Computed values

Calculations on the reaction Si-H* + MoCl5 → Si-MoCl4* + HCl (ligand exchange on a hydrogen-ended surface) on H-saturated Si(100)-(2×1) dimer surface, one H per dimer atom (periodic surface cell, 1.18 nm²) with r2SCAN+rVV10 yield a zero-point energy correction to the activation energy from the adsorbed state of -0.07 eV, a ZPE correction to the transition state energy, referenced to the separated reactants of -0.07 eV, a zero-point vibrational energy (ZPVE) correction to the adsorption energy of the reactant before it reacts of 0.01 eV and a ZPE contribution to the overall reaction energy, with reactants and products both at infinite separation of -0.04 eV.
Calculations on the etch step (*O)2SiF2 + CF4(g) → (*O)SiF3 + *OCF3 (CF4 breaking the Si-O back bond; once the site has reacted with 1 HF) on amorphous SiO2 with 4.1 OH per nm² (at the Si that starts bonded to F at 1.57, F at 1.58, O at 1.60 and O at 1.61 Å, whose 1.61 Å bond breaks, 1.45 nm² cell) with r2SCAN+rVV10 (remark: one patch of a glass that a learned potential made; one site of one small amorphous model; the surface is metastable, as it has a lower form) yield a ZPE correction to the activation energy from the adsorbed state of -0.01 eV, a zero-point energy correction to the TS energy with respect to the isolated reactants of 0.01 eV, a zero-point vibrational energy (ZPVE) correction to the pre-reaction adsorption energy of 0.02 eV and a ΔZPE_rxn (separated reactants → product) of 0.01 eV.